GGA-PBEsol predicts that CuAu-type In0.5Ga0.5P has an alloy formation enthalpy from the F-43m parent compounds InP and GaP of 23.79 meV atom⁻¹.